{"formula": "Ba7Sb4O", "sg": "C2/m, No. 12", "xc": "HSE06 hybrid DFT", "ΔE_f [eV atom⁻¹]": -1.41}
{"formula": "B2 VRu", "sg": "Pm-3m, No. 221", "case": "point defect Sr_V, substituted fraction x = 1/16", "xc": "GGA-PBEsol", "energy of substitution [eV]": 3.44}
{"formula": "delafossite CuFeO2", "sg": "R-3m, No. 166", "case": "point defect Zn_Cu, 25% Zn doping", "xc": "GGA-PBEsol", "remark": "doubtful: two programs disagree under PBEsol", "density of states within about 0.4 eV of the Fermi energy [states/eV per atom]": 0.578, "near-E_F spin polarization [%]": -48.25}
{"formula": "Ca4TiN4", "sg": "P-1, No. 2", "xc": "r2SCAN+SOC", "calculated widest DOS gap near the Fermi level E_F [eV]": 1.939, "calculated ε(lowest unoccupied) − ε(highest occupied) [eV]": 1.939}
{"formula": "RuPdGaAl", "sg": "Pmmm, No. 47", "case": "point defect Zn_Ga, substituted fraction x = 1/8", "xc": "GGA-PBEsol", "energy of substitution [eV]": 0.09}
{"formula": "La6RhTe2", "sg": "P-62m, No. 189", "xc": "PET-OMat-S (machine-learned potential)", "bulk elastic modulus [GPa]": 44}
{"formula": "KBaHgSb", "sg": "F-43m, No. 216", "case": "(1 1 0) surface plane, 14.4 Å thin film", "xc": "TM", "calculated lowest direct bandgap [eV]": 0.704}
{"formula": "Y3Au2Al", "sg": "P4/mmm, No. 123", "case": "point defect B_i (q = 0), 24-atom host supercell", "xc": "HSE06 hybrid DFT", "density of states within about 0.4 eV of the Fermi energy [states/eV per atom]": 0.446}
{"formula": "POF", "sg": "P21, No. 4", "xc": "DD-r2SCANH", "calculated widest DOS gap near the Fermi level E_F [eV]": 7.590, "calculated ε(lowest unoccupied) − ε(highest occupied) [eV]": 7.590}
{"formula": "Hf3P", "sg": "I-4, No. 82", "case": "point defect Ti_Hf (14-fold site), 4.17% Ti doping", "xc": "HSE12", "density of states within about 0.4 eV of the Fermi energy [states/eV per atom]": 0.378}
{"formula": "Ta2Zn3Al3", "sg": "Pmmm, No. 47", "case": "point defect Ga_Zn (next to 4 Al, 4 Ta and 4 Zn), substituted fraction x = 1/12", "xc": "r2SCAN meta-GGA", "density of states within about 0.4 eV of the Fermi energy [states/eV per atom]": 0.323}
{"formula": "BaP2O4H4", "sg": "Ccce", "case": "neutral Cu interstitial, 44-atom cell", "xc": "MS-B86bl", "total spin magnetic moment of the cell [μ_B]": 0.999, "max. atomic spin moment m_s [μ_B]": 0.258}
{"formula": "Ba8AuAg3", "sg": "R-3m, No. 166", "case": "point defect v_Ba (q = 0) (next to 2 Ag and 1 Au), 24-atom cell, chemical potentials of the pure elements", "xc": "SevenNet-l3i5 (machine-learned potential)", "E_f [eV]": 1.13}
{"formula": "Sc3BiTe2", "case": "thin film exposing the (001) face, thickness ≈ 12 Å, indices referred to the ordered cell", "xc": "HSE06 hybrid DFT", "density of states within about 0.2 eV of the Fermi energy [states/eV per atom]": 0.619}
{"formula": "Pt4AuCu", "sg": "P4/mmm, No. 123", "case": "(1 1 0) surface plane, 3.9 Å thin film", "xc": "GGA-PBEsol", "surface formation energy [J/m^2]": 2.10}
{"formula": "LaMn6Sn4Ge2", "sg": "P6/mmm, No. 191", "case": "(10-11) surface plane, 4.1 Å thin film", "xc": "GGA-PBEsol", "WF [eV]": 4.49}
{"formula": "SrAg2GaS4", "sg": "I-42m", "case": "(100) surface, 13.5 Å film", "xc": "r2SCAN+D3(BJ)", "remark": "doubtful: it includes the strain energy of another functional's geometry", "surface formation energy [J/m^2]": 0.64}
{"formula": "Pt7Ag", "sg": "Fm-3m", "case": "neutral Pt vacancy (next to 2 Ag and 10 Pt), 32-atom cell", "xc": "GGA-PBEsol", "density of states within about 0.4 eV of the Fermi energy [states/eV per atom]": 1.201}
{"formula": "L21 ScAu2Al", "case": "(1 1 0) surface plane, 6.9 Å thin film", "xc": "GGA-PBEsol", "remark": "doubtful", "density of states within about 0.2 eV of the Fermi energy [states/eV per atom]": 0.535}
{"formula": "SrRh2SiAs", "sg": "I4mm", "case": "(100) surface, 8.2 Å film", "xc": "r2SCAN+D3(BJ)", "surface formation energy [J/m^2]": 1.47}
{"formula": "PtGaSi", "sg": "P4/nmm, No. 129", "case": "point defect Si_Ga (q = 0), 24-atom cell, chemical potentials of the pure elements", "xc": "GGA-PBEsol", "E_f [eV]": 0.10}
{"formula": "Na6AsPS8", "sg": "Pm, No. 6", "xc": "r2SCANh", "calculated energy band gap [eV]": 3.31}
{"formula": "In5GaN4Sb2", "sg": "Cm, No. 8", "xc": "PET-OMat-S (machine-learned potential)", "Voigt–Reuss–Hill shear modulus [GPa]": 27.61, "Hill-averaged Young's modulus [GPa]": 73.98, "isotropic Poisson ratio (VRH)": 0.340}
{"formula": "AsNbO4", "sg": "P21, No. 4", "xc": "GW (G0W0 from r2SCAN)", "calculated widest DOS gap near the Fermi level E_F [eV]": 4.884, "calculated ε(lowest unoccupied) − ε(highest occupied) [eV]": 4.884}
{"formula": "Hf4SSe6Te", "sg": "P3m1, No. 156", "case": "point defect As_Se (site 6 of 6), substituted fraction x = 1/24", "xc": "r2SCAN+D3(BJ)-ATM", "density of states within about 0.4 eV of the Fermi energy [states/eV per atom]": 0.126}
{"formula": "NbV3O10", "sg": "Pm, No. 6", "xc": "HSE06+D3", "average nearest-neighbor distance around V (CN = 5) [Å]": 1.822, "average nearest-neighbor distance around Nb (CN = 5) [Å]": 1.939}
{"formula": "Pb7S2Se2Te3", "sg": "P-1", "xc": "GGA-PBEsol", "remark": "doubtful: it relaxed to a cell whose proportions differ from the given one's by over 8%", "reciprocal of the direction-averaged inverse hole effective mass [mₑ]": 0.101, "Voigt–Reuss–Hill shear modulus [GPa]": 28.58, "Hill-averaged Young's modulus [GPa]": 71.97, "isotropic Poisson ratio (VRH)": 0.259, "polycrystalline P-wave velocity [km/s]": 3.270}
{"formula": "Hf2Ti2SnS10", "sg": "C2/m, No. 12", "case": "two-dimensional (2D) nanosheet, thickness of 2 layers", "xc": "r2SCAN+D3(BJ)", "reciprocal of the direction-averaged inverse hole effective mass [mₑ]": 0.335}
{"formula": "4H-SiC", "case": "point defect Li_Si (site 1 of 2), substituted fraction x = 1/16", "xc": "DD-RSH-CAM", "calculated widest DOS gap near the Fermi level E_F [eV]": 1.543, "calculated ε(lowest unoccupied) − ε(highest occupied) [eV]": 0.000, "measured": "undoped SiC (4H, P63mc): band gap 3.3 eV"}
{"formula": "TaRu", "case": "thin film exposing the (010) face, ≈10-Å-thick layer", "xc": "r2SCAN meta-GGA", "WF [eV]": 4.05}
{"formula": "L12-ordered Fe3Pt", "case": "(3 1 1) surface plane, 5.5 Å thin film", "xc": "r2SCAN+rVV10", "density of states within about 0.2 eV of the Fermi energy [states/eV per atom]": 0.673, "near-E_F spin polarization [%]": -53.24, "max. atomic spin moment m_s [μ_B]": 3.308}
{"formula": "NaSe", "sg": "P63/mmc, No. 194", "case": "(11-20) surface plane, 7.0 Å thin film", "xc": "GGA-PBEsol", "electron affinity (EA) [eV]": 3.50}